First-principles data

formula, system, functional, remark, ⁷¹Ga quadrupolar coupling constant C_Q [MHz]
amorphous InGaZnO4 cooled from the melt at 270 K/ps, "Ga atom (bonded to 4 O; 3.91 Å from the defect) at an O vacancy (charge +2; the missing O was bonded to 2 In and 1 Ga; nearest metals Ga at 2.1 Å, In at 2.4 Å, In at 2.8 Å, Ga at 3.5 Å and In at 3.8 Å)", LAK on r²SCAN geometries, such values missed their lab check; a learned potential made the glass; includes a lasting rearrangement of the glass, 22.3